Computed values

formula & symmetry & case & functional & remark & result \\
\hline
diamond cubic Si & Fd-3m & interstitial Fe, charge +1, spin 3/2, about C3v symmetry, nucleus: Si with 4 Si at 2.33 to 2.35 Å, 4.8 Å from the atom with the most spin & r2SCAN on HSE06 geometries & - & Voronoi spin population of the atom 0.032 electrons \\
amorphous Si$_{3}$N$_{4}$ with surface densities of 4.3 NH$_{2}$ and 4.3 NH per nm² & - & reaction [C2H3O2]* + Mo(cht)(CO)3 → [C2H3O2]Mo(cht)(CO)2* + CO (Mo(cht)(CO)3 = tricarbonyl(cycloheptatriene)molybdenum) at a full inhibitor layer of acetic acid (bound by AcOH + NH2* → C2H3O2* + NH3; 4.3 per nm²), in-plane cell area 1.16 nm² & HSE06-D3(BJ)//r2SCAN+rVV10 & not checked against measurements; its edge-sharing tetrahedra may be unusually reactive; one patch of a glass that a learned potential made; the slab has a lower form & reaction energy from the separated reactants to the adsorbed products 0.56 eV; E(separated products) − E(separated reactants) 0.73 eV \\
polar orthorhombic (Pca21) HfO2 with Sr on 3.12% of the cation sites and compensating vacancies on 1.56% of the O sites & - & (001) film at +3% biaxial strain, one quasi-random Hf31SrO63 cell, uniform polarization reversal with oxygen crossing the cation planes, through Pbcm & HSE06 on r2SCAN+rVV10 geometries & - & calculated bandgap (at the transition state) 4.49 eV \\
reaction Ir(Me-amd)(CO)* → Ir(Me-amd)* + CO* on Si-terminated IrSi(011) (axes b < a < c) & - & Me-amd: N,N'-dimethylacetamidinate & rev-vdW-DF2 & this method puts whole depositions too far uphill & reaction energy for separately adsorbed reactants and products 0.57 eV \\
bare Mo(110) & - & reaction C4H9S* → C4H9* + S* at a full inhibitor layer of butanethiol (bound by BuSH → C4H9S* + ½ H2; 5.9 per nm²), 1.54 nm² cell & r2SCAN+rVV10 & this method missed its lab check on layers' densities and losses; a structure isn't fully relaxed & activation energy E$_{a}$ 0.89 eV \\
polar orthorhombic ZrO$_{2}$ containing Ge on 3.12% of cation sites and uncompensated V_O on 3.12% of O sites & - & fully relaxed Zr$_{31}$GeO$_{62}$ supercell, one special quasi-random structure & DFT-LDA & not checked against measurements & bulk modulus (Voigt–Reuss–Hill average) 204 GPa; Hill-averaged shear modulus 100 GPa \\
4H-silicon carbide & P6$_{3}$mc, #186 & interstitial boron atom (B$_{\mathrm{i}}$), spin magnetic moments of 0 and 1 μB in charge states +1 and 0, respectively, metastable in charge state +1 & HSE06 hybrid DFT & one charge is never the lowest (negative U); such values missed their lab check & emission FWHM at 0 K for electron capture in charge state +1 0.35 eV; emission linewidth at 0 K for hole capture by the 0 charge state 0.46 eV \\
ZrAl & Cmcm, #63 & hop of a host Zr atom into an adjacent Zr vacancy, hop length 4.27 Å, hop vector (0, 0, 1) in units of the lattice vectors a, b, c & RPBE & not checked against measurements; may depend on the cell's size & activation barrier for the jump 3.91 eV \\
WSi$_{2}$ (tungsten disilicide) & I4/mmm, #139 & tin atom occupying a silicon lattice site (SnSi), rich conditions defined by equilibrium with the elemental solids or by vacancy formation energies falling to zero, other intermetallic or compound phases disregarded & PBEsol on r2SCAN geometries & not checked against measurements; may not be converged with the cell's size & E$_{sol}$(Sn), W-rich, μ_Sn = E$_{bulk}$(Sn) 1.66 eV; E$_{sol}$(Sn), Si-rich, μ_Sn = E$_{bulk}$(Sn) 2.33 eV \\
indium gallium oxide (amorphous, 1 In per 5 Ga) & - & O atom (bonded to 3 Ga at 1.87 to 1.98 Å), undefected host, quenched structure no. 2 & r2SCAN with semicore states & such values missed their lab check; a learned potential made the glass & C_Q (e²qQ/h) of ¹⁷O 4.72 MHz \\
reaction IrCp(CO)2* → Ir(cyclo[CCHCHCHCH])(CO)2* + H* on Al/Ir-terminated IrAl(110) & - & - & r2SCAN+rVV10//rev-vdW-DF2 & this method puts whole depositions too far uphill & reaction energy for separately adsorbed reactants and products -0.24 eV \\
amorphous In-Ga-Zn-O (In:Ga:Zn = 2:1:3) & - & - & r2SCAN meta-GGA & a learned potential made the glass & share of Ga atoms that are 4-coordinate 74 %; share of Ga atoms that are 5-coordinate 26 % \\
gas-phase reaction CH3C(O)OH + SiCl(OSiH3)3 → HCl + Si(OSiH3)3(OC(O)(CH3)) & - & second reactant: a molecular model of a chloride; surface modeled: silica & transition-state theory with Eckart tunneling on r2SCAN-D4//ωB97X-D3(BJ) & not checked against measurements & decadic logarithm of the reaction rate constant in cm³ per molecule per second at 100 °C in the high-pressure limit -25.8; decadic logarithm of the reaction rate constant in cm³ per molecule per second at 200 °C in the high-pressure limit -23.9; decadic logarithm of the reaction rate constant in cm³ per molecule per second at 300 °C in the high-pressure limit -22.5; decadic logarithm of the reaction rate constant in cm³ per molecule per second at 400 °C in the high-pressure limit -21.6 \\
dissociation of adsorbed Cp into adsorbed cyclo[CCHCHCHCH] and an adsorbed H atom on Ni(111) & - & - & rev-vdW-DF2 & - & d(C–H) at the transition state for the bond being cleaved 1.89 angstrom; magnitude of the TS imaginary frequency with the slab atoms held fixed 722 1/cm; net atomic Bader charges summed over the adsorbate in the transition state -0.47 e; zero-point energy correction to the forward activation energy -0.18 eV \\
P21/c monoclinic phase of HfO$_{2}$ with Ba dopants at 3.12% of cation sites and charge-neutralizing O vacancies at 1.56% of sites & - & film constrained in plane to the (001) net of the polar phase, biaxially strained by -3%, own lowest-energy orientation, alloy modeled by one Hf$_{31}$BaO$_{63}$ SQS & r2SCAN+rVV10 & not checked against measurements & short lattice constant of the pseudocubic cell 4.869 angstrom; intermediate pseudocubic lattice constant 5.095 angstrom; maximum pseudocubic lattice parameter 5.382 angstrom \\
LaPtGe & I4$_{1}$md, #109 & r2SCAN lattice parameters and atomic positions & r2SCAN + spin-orbit coupling & - & resistivity–mean free path product for transport along a, constant-λ approximation 21.0 ×10⁻¹⁶ Ω m²; ρλ along the c axis at constant λ 26.2 ×10⁻¹⁶ Ω m²; ρλ product (constant mean free path, from the direction-averaged conductivity) 22.5 ×10⁻¹⁶ Ω m² \\
reaction cyclo[CH(Si)CHCHCHCH]* → (Cp)* + Si* on Ni/Si-terminated NiSi(111) & - & - & rev-vdW-DF2 & not checked against measurements & reaction energy for separately adsorbed reactants and products -0.59 eV \\
a-Al$_{2}$O$_{3}$ (7.2 OH/nm²) & - & reaction O-H* + butanal → O-(butanal·H)*, 1.11 nm² supercell, gas pressure 10 Pa & transition-state theory on optB88-vdW//r2SCAN+rVV10 & r2SCAN+rVV10 missed its lab check on sticking probabilities; includes a surface proton's move; one patch of a glass that a learned potential made; other bonds change too; the product can fall back, so it assumes a further step that takes 1 s; the slab has a lower form; with estimated vibrations & base-10 logarithm of the per-site net rate in s⁻¹ at 150 °C, assuming no competing reactions -13.3; base-10 logarithm of the per-site net rate in s⁻¹ at 250 °C, assuming no competing reactions -13.6; base-10 logarithm of the per-site net rate in s⁻¹ at 350 °C, assuming no competing reactions -13.8; base-10 logarithm of the per-site net rate in s⁻¹ at 450 °C, assuming no competing reactions -13.9 \\
amorphous In-Ga-Zn oxide (In:Ga:Zn = 1:1:2) & - & O vacancy (charge +1; the missing O was bonded to 2 Ga and 1 Zn; nearest metals Ga at 1.6 Å, Ga at 2.0 Å, Zn at 2.3 Å, Zn at 3.5 Å and Ga at 3.6 Å) & HSE06 on r2SCAN geometries & not checked against measurements; a learned potential made the glass; this form is never the stable one in HSE06 & standard deviation of the complete electron paramagnetic resonance line shape from hyperfine coupling to indium, gallium and hydrogen nuclei 73.8 mT; root-mean-square width of the entire electron spin resonance spectrum arising from indium, gallium and hydrogen hyperfine interactions (neglecting the nucleus that broadens it most) 9.8 mT; spin participation number divided by the number of atoms in the cell (N ≈ 160) 0.040 \\
isolated Al atom on suspended defect-free graphene, strained 6% biaxially in tension & - & at its landing site & r2SCAN+rVV10 & this method missed its lab check & distance from the sheet's mid-plane 2.10 angstrom \\
intermediate in the aqueous oxidation of the Si-Ge bond of SiH(SiH3)2-GeH3 (a cluster model of SiGe) by H2O2 & - & 3 further explicit waters, etchant at 1 mol/L, multistep oxidation; at this point: adduct & ωB97M-V/SMD//B3LYP-D4 & - & WBI of the Si–Ge bond to the leaving group 0.73; net atomic charge of the silicon centre from intrinsic atomic orbitals 0.34 e; IAO-derived partial atomic charge on the Ge being displaced 0.00 e; Si–O Wiberg index for the newly created bond 0.33 \\
(101) surface of α-cristobalite SiO$_{2}$ with 4.9 fluorine atoms per square nanometer & - & etch step (*O)3SiF + COF2(g) → (*O)2SiF2 + *OCOF (COF2 breaking the Si-O back bond), A$_{cell}$ = 1.63 nm² & r2SCAN+rVV10 & this method missed its lab check on barriers & activation barrier relative to the adsorbed reactants 1.88 eV; ΔE‡ measured from the separated reactants 1.56 eV; backward barrier 1.41 eV; overall E$_{a}$ (max. rise from any state to a later state) 1.88 eV \\
gaseous Ru(O2CH)3 & - & name: tris(formato)ruthenium & ωB97M-V//ωB97X-D3(BJ) & not checked against measurements; far from the other functionals & vertical ionization potential 9.38 eV \\
bimolecular gas-phase exchange MoF$_{6}$ + SiH$_{2}$Cl$_{2}$ → MoClF$_{5}$ + SiH$_{2}$ClF & - & - & ωB97M-V//ωB97X-D3(BJ) & - & Eckart transmission coefficient for the highest-energy transition state at 100 °C 1; Eckart transmission coefficient for the highest-energy transition state at 200 °C 1; Eckart transmission coefficient for the highest-energy transition state at 300 °C 1; Eckart transmission coefficient for the highest-energy transition state at 400 °C 1 \\